{"formula": "RbTaCl6", "sg": "#12", "xc": "PET-OMat-S (machine-learned potential)", "remark": "without LO-TO splitting", "highest Γ-point phonon frequency [cm-1]": 362}
{"formula": "C6H16ClN", "sg": "#159", "xc": "CHGNet 0.3.0+D3(BJ) (machine-learned potential)", "remark": "without LO-TO splitting", "highest Γ-point phonon frequency [cm-1]": 2961}